Simulation summary

Crystal	System	Theory	Remark	Result
hcp Ru (11-21)[1-100] symmetric tilt grain boundary containing Mn	one solute atom per 0.84 nm²	DFT (PBEsol)	only its sign in r2SCAN was checked against measurements	ΔW_sep per solute atom (Rice-Wang), solute at the most stable site of either fracture surface, negative for embrittlement -0.40 eV
O impurity at the bcc W Σ7 (321)[-111] symmetric tilt GB	one solute atom per 0.94 nm²	DFT (r2SCAN)	only its sign was checked against measurements	Rice-Wang change in work of separation per solute atom, solute left in its as-cleaved position (negative if embrittling) -2.46 eV; change in work of separation per area, solute retained at the site exposed by cleavage -0.42 J/m^2
F at the coincidence interface of Ir(111) with N-terminated TiN(111)	one solute atom per 1.02 nm², matched at 16:13 surface cells, rotated by 13.9°, TiN strained by 0.8% and 0.8%	DFT (r2SCAN)	this method missed its lab check; an idealized interface, with no sites tried inside the TiN	change in ideal work of separation per segregant atom, Rice-Wang thermodynamic model, segregant on the TiN fracture surface (negative if embrittling) -2.39 eV; change in work of separation per unit area, solute on the TiN fracture surface -0.37 J/m^2
sulfur substituted for nickel at the (111) twin boundary in MnP-structured NiSi	one solute atom per 1.14 nm²	RPBE	not checked against measurements; the cut leaves faces that lie above the crystal's plain ones	Rice-Wang change in work of separation per solute atom, solute left in its as-cleaved position (negative if embrittling) -2.27 eV
Ti at the Σ19 (116)[1-10] STGB in bcc Mo	one solute atom per 0.61 nm²	DFT (PBEsol)	only its sign in r2SCAN was checked against measurements	Rice-Wang change in work of separation per solute atom, solute left in its as-cleaved position (negative if embrittling) 0.11 eV
B at the Rh(111)/TaN(0001) coincidence interface with Ta-terminated WC-type TaN	one solute atom per 1.00 nm², matched at 16:13 surface cells, rotated by 13.9°, TaN strained by 1.5% and 1.5%	DFT (r2SCAN)	this method missed its lab check; an idealized interface, with no sites tried inside the TaN; the host has moments that may be an artifact; the conductor would break within itself first	change in ideal work of separation per segregant atom, Rice-Wang thermodynamic model, segregant on the TaN fracture surface (negative if embrittling) 0.18 eV; change in work of separation per unit area, solute on the TaN fracture surface 0.03 J/m^2
P substituting for W at the (211) twin boundary in C11b WSi2	one solute atom per 0.85 nm²	DFT (PBEsol)	not checked against measurements	ΔW_sep per solute atom (Rice-Wang), solute at the most stable site of either fracture surface, negative for embrittlement -2.48 eV
W at the coincidence interface of Ru(0001) with two sheets of graphene	one solute atom per 0.82 nm², matched at 13:16 surface cells, rotated by 13.9°, graphene strained by -1% and -1%	rev-vdW-DF2	the same calculation in r2SCAN missed its lab check; an idealized interface, with no sites tried inside the graphene	Rice-Wang strengthening energy η per solute atom (η < 0 for embrittlement, solute on the graphene side after separation) 8.66 eV
Al at the Σ13 (431)[-111] symmetric tilt grain boundary in fcc Cu	one solute atom per 0.98 nm²	DFT (r2SCAN)	only its sign was checked against measurements	ΔW_sep per solute atom (Rice-Wang), solute at the most stable site of either fracture surface, negative for embrittlement 0.02 eV; W_sep(segregated) − W_sep(clean), solute at the lowest-energy site on either fracture surface 0.00 J/m^2
substitutional Cu on the Ru sublattice at the Σ9 (221)/[1-10] STGB in CsCl-type RuAl	one solute atom per 0.80 nm²	RPBE	not checked against measurements	ΔW_sep per solute atom (Rice-Wang), solute at the most stable site of either fracture surface, negative for embrittlement -1.18 eV
Cl_Sc at the Al3Sc(111)//Ru(0001) CSL interface	one solute atom per 0.87 nm², matched at 3:13 surface cells, rotated by 16.1°, Ru strained by 2.7% and 2.7%	RPBE	the same calculation in r2SCAN missed its lab check; an idealized interface, with no sites tried inside the Ru; the conductor would break within itself first	Rice-Wang change in work of separation per solute atom, solute on the Ru fracture surface (negative if embrittling) -1.67 eV
Co replacing Al at the coincidence heterointerface of RuAl(110) and the Ti-terminated (111) face of TiN	one solute atom per 1.64 nm², matched at 13:21 surface cells, rotated by 11.3°, TiN strained by 1.7% and -1.2%	RPBE	the same calculation in r2SCAN missed its lab check; an idealized interface, with no sites tried inside the TiN; the conductor would break within itself first	change in ideal work of separation per segregant atom, Rice-Wang thermodynamic model, segregant on the RuAl fracture surface (negative if embrittling) 0.39 eV
cobalt solute at the Σ7 CSL symmetric tilt boundary (321)[-111] in fcc rhodium	one solute atom per 0.81 nm²	DFT (PBEsol)	only its sign in r2SCAN was checked against measurements	ΔW_sep per solute atom (Rice-Wang), solute at the most stable site of either fracture surface, negative for embrittlement 0.08 eV
interstitial N at the Σ5 (310)[001] symmetric tilt grain boundary in θ-CuAl2	one solute atom per 0.91 nm²	RPBE	not checked against measurements	ΔW_sep per solute atom (Rice-Wang), solute at the most stable site of either fracture surface, negative for embrittlement -0.27 eV
Co at the coincidence interface of Mo(001) with TiN(001)	one solute atom per 0.79 nm², matched at 8:9 surface cells, rotated by 45°, TiN strained by -0.7% and -0.7%	DFT (PBEsol)	the same calculation in r2SCAN missed its lab check; an idealized interface, with no sites tried inside the TiN	change in ideal work of separation per segregant atom, Rice-Wang thermodynamic model, segregant on the TiN fracture surface (negative if embrittling) 4.54 eV
Σ3 (111)[1-10] symmetric tilt CSL boundary in CsCl-type RhAl with Al substituted by Cl	one solute atom per 0.61 nm²	RPBE	not checked against measurements; the fracture surfaces are metastable	ΔW_sep per solute atom (Rice-Wang), solute at the most stable site of either fracture surface, negative for embrittlement -3.49 eV
F at the Σ3 symmetric tilt boundary with (112) boundary plane and [1-10] tilt axis in fcc Ir	one solute atom per 0.72 nm²	DFT (r2SCAN)	only its sign was checked against measurements	ΔW_sep per solute atom (Rice-Wang), solute at the most stable site of either fracture surface, negative for embrittlement -3.58 eV; W_sep(segregated) − W_sep(clean), solute at the lowest-energy site on either fracture surface -0.79 J/m^2
C substituting for Si at the coincidence interface of Si-terminated CoSi2(111) with β-Si3N4(0001)	one solute atom per 0.49 nm², matched at 4:1 surface cells, rotated by 0°, Si3N4 strained by -1.2% and -1.2%	DFT (PBEsol)	the same calculation in r2SCAN missed its lab check; an idealized interface, with no sites tried inside the Si3N4; the fracture surfaces are metastable	change in ideal work of separation per segregant atom, Rice-Wang thermodynamic model, segregant on the CoSi2 fracture surface (negative if embrittling) 0.36 eV
interstitial C at the coincidence interface of Al-terminated θ-CuAl2(001) with Ti(0001)	one solute atom per 1.08 nm², matched at 3:15 surface cells, rotated by 15°, Ti strained by 0.1% and -3.6%	RPBE	the same calculation in r2SCAN missed its lab check; an idealized interface, with no sites tried inside the Ti; the partner has distorted; the interface was relaxed in a higher electronic state; the conductor would break within itself first	Rice-Wang change in work of separation per solute atom, solute on the Ti fracture surface (negative if embrittling) 0.18 eV
Mg segregant at the coincidence interface between Cu(111) and β-Si3N4(0001)	one solute atom per 0.50 nm², matched at 9:1 surface cells, rotated by 0°, Si3N4 strained by -0.3% and -0.3%	RPBE	the same calculation in r2SCAN missed its lab check; an idealized interface, with no sites tried inside the Si3N4; the conductor would break within itself first; the fracture surfaces are metastable; includes a transfer of charge that parted faces wouldn't have	change in ideal work of separation per segregant atom, Rice-Wang thermodynamic model, segregant on the Si3N4 fracture surface (negative if embrittling) -0.28 eV
Mn at the coincidence interface of Cu(111) with N-terminated wurtzite AlN(000-1)	one solute atom per 0.72 nm², matched at 13:9 surface cells, rotated by 13.9°, AlN strained by -2.2% and -2.2%	DFT (r2SCAN)	this method missed its lab check; an idealized interface, with no sites tried inside the AlN; the fracture surfaces are metastable; the conductor would break within itself first; includes a transfer of charge that parted faces wouldn't have	change in ideal work of separation per segregant atom, Rice-Wang thermodynamic model, segregant on the AlN fracture surface (negative if embrittling) -1.80 eV; change in work of separation per unit area, solute on the AlN fracture surface -0.40 J/m^2
S substituting for Si at the coincidence interface of Pnma NiSi(010) with Ta-terminated WC-type TaN(0001)	one solute atom per 1.42 nm², matched at 5:19 surface cells, rotated by 7.4°, TaN strained by 3.5% and -3%	DFT (r2SCAN)	this method missed its lab check; an idealized interface, with no sites tried inside the TaN; the fracture surfaces are metastable; the host has moments that may be an artifact; the conductor would break within itself first	change in ideal work of separation per segregant atom, Rice-Wang thermodynamic model, segregant on the NiSi fracture surface (negative if embrittling) -1.85 eV; change in work of separation per unit area, solute on the NiSi fracture surface -0.21 J/m^2
interstitial N solute at the [001] Σ5 (210) symmetric tilt grain boundary in L1₂-structured Al3Sc	one solute atom per 1.12 nm²	RPBE	not checked against measurements	Rice-Wang change in work of separation per solute atom, solute left in its as-cleaved position (negative if embrittling) -0.13 eV
P substituting for Al at the Σ7 (321)[-111] symmetric tilt grain boundary in CsCl-type NiAl	one solute atom per 0.92 nm²	RPBE	not checked against measurements	ΔW_sep per solute atom (Rice-Wang), solute at the most stable site of either fracture surface, negative for embrittlement -0.78 eV
S_Al substitutional defect at the coincidence-site interface of RuAl(110) and Ta-terminated WC-structured TaN(0001)	one solute atom per 1.51 nm², matched at 6:10 surface cells, rotated by 24.7°, TaN strained by 1.6% and -0.5%	DFT (PBEsol)	the same calculation in r2SCAN missed its lab check; an idealized interface, with no sites tried inside the TaN; the conductor would break within itself first	change in ideal work of separation per segregant atom, Rice-Wang thermodynamic model, segregant on the TaN fracture surface (negative if embrittling) -0.48 eV
S at the coincidence interface of Cu(111) with Ti(0001)	one solute atom per 0.66 nm², matched at 4:3 surface cells, rotated by 30°, Ti strained by -0.6% and -0.6%	DFT (r2SCAN)	this method missed its lab check; an idealized interface, with no sites tried inside the Ti; the conductor would break within itself first	Rice-Wang change in work of separation per solute atom, solute on the Cu fracture surface (negative if embrittling) -0.93 eV; ΔW_sep (solute on the Cu fracture surface) -0.22 J/m^2
Co at the Cu(111)/TaN(0001) coincidence interface with Ta-terminated WC-type TaN	one solute atom per 0.66 nm², matched at 4:3 surface cells, rotated by 30°, TaN strained by -0.6% and -0.6%	DFT (PBEsol)	the same calculation in r2SCAN missed its lab check; an idealized interface, with no sites tried inside the TaN; the conductor would break within itself first	change in ideal work of separation per segregant atom, Rice-Wang thermodynamic model, segregant on the TaN fracture surface (negative if embrittling) 0.17 eV
S substituting for Sc at the coincidence interface of Al3Sc(111) with Si-terminated 3C-SiC(111)	one solute atom per 1.16 nm², matched at 4:13 surface cells, rotated by 13.9°, SiC strained by 4.1% and 4.1%	DFT (r2SCAN)	this method missed its lab check; an idealized interface, with no sites tried inside the SiC; the conductor would break within itself first	change in ideal work of separation per segregant atom, Rice-Wang thermodynamic model, segregant on the Al3Sc fracture surface (negative if embrittling) 0.27 eV; change in work of separation per unit area, solute on the Al3Sc fracture surface 0.04 J/m^2
Cl solute atom at a CSL interface of Ir(111) and Ti(0001)	one solute atom per 1.02 nm², matched at 16:13 surface cells, rotated by 13.9°, Ti strained by 2.7% and 2.7%	RPBE	the same calculation in r2SCAN missed its lab check; an idealized interface, with no sites tried inside the Ti; the interface's composition is only metastable; a lower structure may exist; a lower, rearranged form isn't counted; the conductor would break within itself first	Rice-Wang change in work of separation per solute atom, solute on the Ti fracture surface (negative if embrittling) -6.08 eV
H interstitial at the coincidence-site interface between Si-terminated CoSi2(111) and Ta-terminated WC-type TaN(0001)	one solute atom per 0.86 nm², matched at 7:12 surface cells, rotated by 10.9°, TaN strained by -2.2% and -2.2%	RPBE	the same calculation in r2SCAN missed its lab check; an idealized interface, with no sites tried inside the TaN; the conductor would break within itself first	change in ideal work of separation per segregant atom, Rice-Wang thermodynamic model, segregant on the TaN fracture surface (negative if embrittling) -0.96 eV
Cl substituting for Si at the coincidence interface of tetragonal MoSi2(110) with Si-terminated 3C-SiC(111)	one solute atom per 0.71 nm², matched at 4:9 surface cells, rotated by 0.1°, SiC strained by -2% and -2.3%	DFT (PBEsol)	the same calculation in r2SCAN missed its lab check; an idealized interface, with no sites tried inside the SiC	change in ideal work of separation per segregant atom, Rice-Wang thermodynamic model, segregant on the MoSi2 fracture surface (negative if embrittling) -1.38 eV
As substituting for Si at the coincidence interface of B20 CoSi(001) with Ta-terminated WC-type TaN(0001)	one solute atom per 1.54 nm², matched at 8:21 surface cells, rotated by 0°, TaN strained by -0.5% and -1.5%	RPBE	the same calculation in r2SCAN missed its lab check; an idealized interface, with no sites tried inside the TaN; the interface was relaxed in a higher electronic state; the host has moments that may be an artifact; the conductor would break within itself first	change in ideal work of separation per segregant atom, Rice-Wang thermodynamic model, segregant on the TaN fracture surface (negative if embrittling) -1.02 eV